Relaxed structures from a DFT study of interstitial H at the P core of the perfect 60° dislocation in InP (F-43m)

They can include metastable forms and reference structures, such as a clean host or a free molecule. Learned potentials proposed many of the starting structures, and made any amorphous part.

The defect in the dipole's cell (HIn288P288, charge -1), relaxed in r2SCAN:
577
Lattice="19.6787 -20.5315 -0.9592 23.5939 20.5315 0.4259 0 0 16.707" pbc="T T T"
P 11.498 -0.82 -0.161
P 23.926 -3.847 -0.063
In 19.062 -2.975 -0.065
In 26.341 -2.992 -0.058
P 16.718 -3.886 0.04
P 21.711 -7.257 0.124
P 29.089 -7.187 0.138
In 24.119 -6.407 0.091
P 31.574 -3.564 0.094
P 21.508 -17.532 0.211
In 23.962 -16.654 0.204
P 24.134 -14.089 0.224
In 26.581 -13.254 0.231
P 26.641 -10.67 0.193
In 21.778 -9.817 0.2
In 29.078 -9.798 0.219
In 16.912 -6.428 0.206
In 31.518 -6.216 0.196
In 16.804 -16.683 0.27
P 16.95 -14.128 0.337
In 19.344 -13.242 0.262
P 19.378 -10.685 0.26
In 14.625 -9.86 0.396
P 14.555 -7.329 0.404
In 12.075 -3.284 0.414
In 34.197 -2.891 0.416
P 12.244 -10.717 0.533
In 9.816 -6.648 0.639
P 42.136 -0.464 0.585
In 37.467 0.436 0.618
P 35.001 -0.411 0.697
P 7.401 -7.342 0.762
P 9.77 -4.152 0.795
P 38 2.958 0.771
In 5.353 -2.939 0.926
In 33.445 4.063 0.942
In 35.856 7.297 0.89
P 33.439 6.57 1.002
P 6.015 -0.439 1.135
In 1.308 0.469 1.107
P 31.088 3.181 1.071
In 31.011 10.672 1.104
H 11.294 -0.319 1.154
In 8.492 0.41 1.191
P 9.208 2.895 1.194
In 28.657 7.348 1.175
P 28.614 9.872 1.207
In 11.796 3.643 1.319
P 11.773 6.27 1.266
P 26.308 6.424 1.304
In 14.194 7.219 1.331
P 14.209 9.829 1.262
P 21.487 9.814 1.344
In 16.645 10.678 1.329
In 23.882 10.695 1.307
P 16.726 13.26 1.331
P 23.95 13.252 1.345
In 26.341 14.152 1.296
In 26.447 3.879 1.357
P 19.119 6.391 1.387
In 21.522 7.253 1.372
In 19.171 14.097 1.369
P 19.407 16.659 1.438
P 26.544 16.703 1.392
In 21.858 17.547 1.439
P 14.911 -0.542 1.512
P 16.867 2.959 1.456
P 24.108 2.959 1.47
In 19.277 3.828 1.479
In 17.278 0.414 1.634
P 22.16 -0.464 1.723
P 29.314 -0.42 1.714
In 24.528 0.425 1.711
P 20.279 -3.851 2.043
In 22.664 -2.99 2.001
In 31.42 0.851 2.023
P 27.671 -3.8 2.065
In 15.511 -3.016 2.102
In 30.12 -2.9 2.123
P 25.373 -7.243 2.191
In 20.491 -6.402 2.206
In 27.797 -6.376 2.209
P 17.931 -17.572 2.35
In 20.348 -16.66 2.306
P 20.521 -14.102 2.345
In 22.938 -13.231 2.314
P 22.99 -10.666 2.29
P 30.278 -10.717 2.322
In 25.413 -9.817 2.274
P 18.111 -7.278 2.295
P 32.73 -7.158 2.309
In 15.805 -13.241 2.436
In 18.191 -9.826 2.353
P 15.809 -10.702 2.473
In 13.368 -6.503 2.51
In 35.202 -6.382 2.457
P 13.234 -3.973 2.525
P 35.396 -3.805 2.511
In 11.049 -9.918 2.638
In 37.908 -2.997 2.572
P 11.016 -7.407 2.71
P 38.562 -0.486 2.699
In 41.01 0.429 2.68
In 34.048 0.68 2.825
In 6.282 -6.446 2.871
In 8.771 -3.178 2.926
In 36.947 3.917 2.873
P 6.373 -3.908 2.994
P 34.554 3.164 3.009
P 37.011 6.446 2.963
In 32.257 7.371 3.107
P 2.444 -0.426 3.189
In 4.904 0.475 3.235
P 5.472 2.998 3.249
In 29.915 4.045 3.172
P 32.218 9.885 3.177
P 9.529 -0.735 3.267
In 7.982 3.803 3.283
P 8.104 6.384 3.283
P 29.867 6.555 3.25
In 10.567 7.2 3.344
In 27.443 10.725 3.308
In 13.008 10.753 3.336
P 13.152 2.854 3.415
P 15.458 6.375 3.433
In 25.113 7.284 3.396
P 17.864 9.814 3.422
P 25.067 9.833 3.389
In 20.283 10.67 3.433
P 27.48 13.264 3.371
In 22.778 14.116 3.442
In 13.603 0.29 3.518
P 27.642 3.015 3.45
In 15.571 3.795 3.516
In 22.902 3.841 3.547
P 22.737 6.396 3.463
In 17.88 7.24 3.466
P 20.365 13.235 3.454
P 23.013 16.672 3.518
In 25.429 17.591 3.494
P 20.522 2.967 3.585
P 18.54 -0.457 3.765
P 25.757 -0.47 3.833
In 20.919 0.425 3.776
In 28.077 0.501 3.766
P 23.926 -3.846 4.114
In 19.054 -2.974 4.11
In 26.341 -2.992 4.119
P 16.71 -3.88 4.214
P 21.711 -7.256 4.3
P 29.089 -7.186 4.316
In 24.119 -6.406 4.268
P 31.575 -3.564 4.271
P 21.511 -17.533 4.387
In 16.804 -16.683 4.447
In 23.966 -16.655 4.382
P 24.136 -14.09 4.401
In 26.583 -13.256 4.409
In 19.344 -13.242 4.439
P 19.379 -10.685 4.437
P 26.642 -10.67 4.37
In 21.779 -9.817 4.377
In 29.078 -9.796 4.398
In 16.912 -6.421 4.382
In 31.518 -6.216 4.374
P 11.43 -0.636 4.402
P 16.95 -14.128 4.514
In 14.625 -9.858 4.572
P 14.557 -7.327 4.584
In 12.058 -3.088 4.631
In 34.197 -2.891 4.593
P 12.244 -10.715 4.711
In 9.825 -6.624 4.817
P 42.14 -0.464 4.761
In 37.467 0.437 4.794
P 7.41 -7.333 4.941
P 35.002 -0.411 4.873
P 38.001 2.958 4.948
P 9.803 -4.134 4.978
In 5.353 -2.932 5.104
In 33.445 4.063 5.119
In 35.856 7.299 5.067
P 31.088 3.181 5.248
P 33.439 6.571 5.179
P 6.043 -0.448 5.314
In 8.566 0.397 5.332
In 1.314 0.467 5.283
In 31.015 10.681 5.282
P 9.216 2.901 5.37
P 11.775 6.261 5.441
In 28.659 7.351 5.352
P 14.21 9.829 5.439
P 28.618 9.876 5.384
In 11.798 3.622 5.476
In 26.448 3.881 5.534
P 26.31 6.427 5.481
In 14.191 7.218 5.506
In 21.523 7.254 5.549
P 21.488 9.815 5.521
In 16.645 10.678 5.506
In 23.883 10.696 5.484
P 16.727 13.26 5.507
P 23.951 13.252 5.522
In 19.171 14.097 5.545
In 26.342 14.152 5.473
P 16.868 2.96 5.632
P 24.109 2.96 5.647
P 19.12 6.392 5.563
P 19.408 16.659 5.615
P 26.546 16.702 5.569
In 21.86 17.547 5.615
P 14.938 -0.548 5.682
In 19.275 3.83 5.656
In 17.282 0.416 5.82
P 22.158 -0.462 5.899
P 29.313 -0.42 5.891
In 24.526 0.426 5.888
P 20.277 -3.849 6.217
P 27.67 -3.8 6.242
In 22.661 -2.989 6.177
In 31.42 0.85 6.197
In 15.507 -3.01 6.288
In 30.12 -2.9 6.299
P 25.373 -7.243 6.368
In 20.491 -6.401 6.382
In 27.797 -6.376 6.387
P 17.932 -17.573 6.525
In 20.349 -16.661 6.481
P 20.521 -14.102 6.522
In 22.938 -13.232 6.49
P 22.99 -10.666 6.466
P 30.278 -10.72 6.499
In 18.191 -9.824 6.529
In 25.414 -9.817 6.451
P 18.111 -7.276 6.471
P 32.73 -7.159 6.486
In 15.805 -13.241 6.612
P 15.809 -10.702 6.648
In 35.202 -6.383 6.633
In 13.362 -6.489 6.682
P 13.227 -3.966 6.686
P 35.396 -3.805 6.688
In 37.908 -2.998 6.748
In 11.049 -9.914 6.815
P 11.015 -7.404 6.886
P 38.563 -0.486 6.875
In 41.01 0.428 6.855
In 6.284 -6.442 7.047
In 34.047 0.681 7.002
In 36.947 3.918 7.049
In 8.772 -3.171 7.095
P 37.012 6.446 7.14
P 6.374 -3.907 7.172
P 34.554 3.165 7.185
In 29.915 4.046 7.349
In 32.257 7.373 7.283
P 9.532 -0.732 7.445
P 2.45 -0.427 7.366
In 4.918 0.464 7.401
P 5.474 2.993 7.425
P 29.867 6.556 7.427
P 32.218 9.886 7.354
In 7.986 3.796 7.456
P 8.105 6.38 7.46
In 10.57 7.194 7.517
In 27.444 10.726 7.485
In 13.007 10.752 7.513
P 27.481 13.264 7.548
In 13.567 0.274 7.642
P 13.146 2.847 7.582
P 27.643 3.015 7.627
P 15.456 6.372 7.608
P 22.737 6.397 7.639
In 17.877 7.238 7.643
In 25.113 7.284 7.573
P 17.864 9.813 7.599
P 25.068 9.834 7.565
In 20.282 10.67 7.61
P 20.365 13.234 7.63
In 22.779 14.116 7.619
In 15.563 3.789 7.688
In 22.901 3.842 7.724
P 23.014 16.672 7.695
In 25.43 17.591 7.669
P 20.521 2.968 7.762
P 18.546 -0.457 7.947
In 28.078 0.502 7.943
P 25.757 -0.469 8.009
In 20.921 0.427 7.956
P 23.925 -3.846 8.29
In 19.055 -2.974 8.287
In 26.34 -2.991 8.296
In 24.119 -6.406 8.444
P 16.713 -3.882 8.393
P 31.574 -3.564 8.448
P 26.642 -10.671 8.546
P 21.711 -7.256 8.476
P 29.089 -7.187 8.492
P 21.51 -17.534 8.563
In 16.805 -16.684 8.622
In 23.966 -16.657 8.554
P 24.136 -14.091 8.577
In 26.583 -13.256 8.583
In 19.344 -13.242 8.615
P 19.379 -10.685 8.613
In 21.779 -9.816 8.553
In 29.078 -9.798 8.574
In 16.911 -6.421 8.559
In 31.518 -6.216 8.55
P 11.423 -0.639 8.587
P 16.951 -14.13 8.689
In 14.624 -9.857 8.746
P 14.555 -7.327 8.753
In 12.062 -3.09 8.792
In 34.197 -2.891 8.769
P 12.244 -10.715 8.886
P 42.138 -0.465 8.937
In 9.823 -6.619 8.992
P 35.001 -0.412 9.05
In 37.467 0.436 8.97
P 7.41 -7.334 9.116
P 38.001 2.958 9.124
P 9.804 -4.13 9.15
In 35.856 7.299 9.243
In 5.352 -2.932 9.279
In 33.445 4.063 9.295
P 31.089 3.181 9.425
P 33.439 6.571 9.355
P 6.045 -0.45 9.494
In 8.576 0.385 9.509
In 1.312 0.467 9.454
P 9.213 2.895 9.549
In 28.659 7.351 9.529
In 31.015 10.682 9.458
In 11.793 3.615 9.642
P 11.775 6.256 9.616
P 14.209 9.826 9.615
P 28.618 9.876 9.56
In 26.342 14.152 9.649
In 26.448 3.881 9.71
P 19.118 6.39 9.74
P 26.31 6.426 9.657
In 14.19 7.214 9.68
In 21.521 7.253 9.725
P 21.487 9.814 9.697
In 16.644 10.677 9.682
In 23.882 10.695 9.66
P 16.726 13.259 9.684
P 23.95 13.251 9.699
In 19.17 14.097 9.721
P 26.545 16.7 9.746
P 14.923 -0.553 9.846
P 16.864 2.957 9.806
P 24.108 2.96 9.824
In 19.271 3.827 9.831
P 19.407 16.658 9.791
In 21.859 17.547 9.79
In 17.267 0.41 9.99
P 22.162 -0.463 10.077
P 29.314 -0.419 10.068
In 24.529 0.426 10.065
P 20.279 -3.851 10.394
P 27.67 -3.8 10.418
In 22.662 -2.99 10.354
In 31.42 0.851 10.377
P 25.372 -7.243 10.545
In 15.506 -3.005 10.461
In 30.12 -2.9 10.476
P 22.989 -10.666 10.643
In 25.413 -9.817 10.627
P 18.111 -7.277 10.647
In 20.491 -6.401 10.558
In 27.797 -6.376 10.563
P 17.931 -17.573 10.702
In 20.348 -16.661 10.656
P 20.521 -14.102 10.698
In 22.938 -13.231 10.665
P 30.278 -10.722 10.676
In 18.191 -9.825 10.706
P 32.73 -7.16 10.662
In 15.806 -13.244 10.787
P 15.811 -10.706 10.82
In 35.201 -6.383 10.81
P 13.23 -3.977 10.849
In 13.363 -6.497 10.852
P 35.396 -3.805 10.865
In 37.908 -2.998 10.924
In 11.048 -9.917 10.99
In 41.01 0.428 11.031
P 11.014 -7.408 11.06
P 38.562 -0.486 11.052
In 6.282 -6.445 11.222
In 34.048 0.68 11.178
In 36.947 3.917 11.226
P 6.373 -3.91 11.347
In 8.77 -3.176 11.265
P 37.012 6.445 11.316
P 34.554 3.164 11.361
P 2.44 -0.427 11.541
In 29.915 4.044 11.525
In 32.256 7.371 11.46
P 32.217 9.884 11.53
P 9.532 -0.739 11.641
In 4.902 0.467 11.565
P 5.471 2.993 11.601
In 7.981 3.798 11.626
P 8.104 6.381 11.637
P 29.866 6.554 11.604
In 10.57 7.191 11.69
In 25.113 7.283 11.749
P 25.066 9.833 11.742
In 27.443 10.725 11.661
In 13.007 10.751 11.688
P 27.48 13.263 11.724
In 13.553 0.27 11.803
P 13.143 2.843 11.754
P 27.642 3.014 11.804
P 15.454 6.368 11.784
P 22.736 6.396 11.816
In 17.876 7.236 11.818
P 17.862 9.811 11.776
In 20.281 10.668 11.786
P 20.363 13.233 11.807
In 22.777 14.115 11.794
In 25.425 17.59 11.843
P 20.52 2.967 11.937
In 15.562 3.785 11.863
In 22.9 3.841 11.9
P 23.01 16.671 11.871
P 18.547 -0.46 12.114
In 20.922 0.426 12.131
In 28.078 0.501 12.12
P 25.758 -0.47 12.187
P 23.926 -3.846 12.467
In 19.056 -2.976 12.463
In 26.341 -2.992 12.473
In 24.118 -6.407 12.621
P 16.711 -3.88 12.569
P 31.575 -3.564 12.624
P 21.509 -17.533 12.74
In 23.963 -16.654 12.728
P 26.642 -10.671 12.723
In 21.778 -9.817 12.73
In 29.078 -9.798 12.749
P 21.711 -7.256 12.653
P 29.089 -7.187 12.669
In 16.912 -6.421 12.735
In 31.518 -6.217 12.727
In 16.804 -16.683 12.8
P 24.134 -14.089 12.753
In 26.581 -13.256 12.759
In 19.343 -13.242 12.792
P 19.378 -10.685 12.79
P 11.425 -0.655 12.78
P 16.949 -14.128 12.867
In 14.627 -9.869 12.919
P 14.561 -7.34 12.918
In 12.068 -3.109 12.946
In 34.197 -2.891 12.946
P 12.244 -10.718 13.062
P 42.136 -0.465 13.115
In 37.468 0.436 13.147
In 9.823 -6.632 13.166
P 35.002 -0.411 13.227
P 7.408 -7.337 13.292
P 9.808 -4.14 13.318
P 38.001 2.958 13.301
In 5.342 -2.935 13.447
In 35.856 7.296 13.419
In 33.445 4.062 13.472
P 33.438 6.569 13.532
In 1.308 0.468 13.632
P 31.088 3.179 13.601
In 31.013 10.677 13.634
P 6.016 -0.448 13.666
In 8.524 0.4 13.655
P 9.203 2.894 13.725
In 28.658 7.349 13.705
P 28.617 9.874 13.737
In 11.787 3.609 13.808
P 11.774 6.252 13.794
P 26.309 6.425 13.834
P 14.208 9.826 13.792
In 23.881 10.694 13.836
In 26.339 14.15 13.824
In 26.447 3.88 13.887
P 19.117 6.388 13.916
In 14.189 7.214 13.853
In 21.52 7.251 13.901
P 21.485 9.812 13.874
In 16.644 10.676 13.858
P 23.948 13.25 13.875
P 16.725 13.259 13.861
In 19.17 14.096 13.898
P 26.537 16.699 13.921
P 14.928 -0.557 14.019
P 16.863 2.952 13.983
P 24.108 2.959 14
In 19.271 3.825 14.007
P 19.406 16.658 13.968
In 21.858 17.547 13.968
P 29.313 -0.42 14.245
In 17.281 0.404 14.159
In 24.527 0.425 14.242
P 22.16 -0.463 14.254
In 22.663 -2.99 14.531
P 20.279 -3.851 14.571
P 27.671 -3.801 14.595
In 15.519 -3.007 14.646
In 31.42 0.849 14.551
P 25.372 -7.243 14.721
In 20.491 -6.402 14.736
In 27.797 -6.377 14.739
In 30.12 -2.901 14.652
In 20.347 -16.661 14.834
In 22.937 -13.232 14.843
P 22.989 -10.667 14.82
In 25.413 -9.817 14.803
P 18.11 -7.278 14.824
P 32.73 -7.16 14.839
P 17.931 -17.572 14.88
P 20.52 -14.102 14.875
P 30.278 -10.721 14.851
In 18.19 -9.826 14.882
In 15.805 -13.242 14.966
P 15.808 -10.702 15.002
In 13.372 -6.531 15.019
In 35.201 -6.383 14.987
P 13.245 -4.009 14.998
P 35.396 -3.806 15.042
In 37.907 -2.998 15.102
In 11.047 -9.923 15.167
P 11.014 -7.413 15.237
P 38.562 -0.486 15.229
In 41.009 0.429 15.209
In 6.276 -6.454 15.397
In 8.755 -3.218 15.427
In 34.048 0.68 15.355
In 36.947 3.917 15.403
P 6.355 -3.916 15.519
P 34.553 3.164 15.539
P 37.011 6.445 15.493
In 32.255 7.368 15.636
P 2.436 -0.426 15.721
In 4.892 0.479 15.742
In 29.914 4.043 15.702
P 32.216 9.881 15.706
P 9.423 -0.742 15.81
P 5.467 2.999 15.778
In 7.978 3.8 15.806
P 8.102 6.382 15.814
P 29.865 6.553 15.78
In 27.441 10.722 15.837
In 10.567 7.193 15.864
In 25.112 7.282 15.926
P 25.064 9.831 15.918
In 13.007 10.751 15.865
P 27.474 13.26 15.9
In 13.735 0.387 16.022
P 13.144 2.884 15.95
P 27.642 3.014 15.98
In 15.585 3.807 16.044
P 15.457 6.381 15.962
P 22.735 6.395 15.992
In 17.882 7.242 15.996
P 17.864 9.814 15.953
In 20.283 10.67 15.963
P 20.364 13.234 15.984
In 22.778 14.116 15.972
P 23.011 16.672 16.049
In 25.426 17.59 16.022
P 20.52 2.966 16.113
In 22.9 3.84 16.077
P 18.543 -0.46 16.295
In 20.92 0.425 16.309
In 28.078 0.5 16.297
P 25.758 -0.471 16.364
